Simulation summary

crystal  symmetry  case  functional  remark  surface energy [J/m²]
yttrium scandium indium nitride (Y3Sc2InN6)  #12  (100) facet, 15.0 Å slab  DFT-HSE06  doubtful: it includes the strain energy of another functional's geometry  2.55
zirconium copper silicide (ZrCuSi2)  #129  (100) facet, 3.7 Å slab  DFT-PBEsol  -  1.92
FeCu2Al4 intermetallic  #166  (0001) facet, 13.2 Å slab  MS-B86bl  doubtful: it includes the strain energy of another functional's geometry  1.39
Hf4C2AsTe  P-6m2  (11-20) surface, 8.6 Å film  HSE12s  doubtful: it includes the strain energy of another functional's geometry  1.98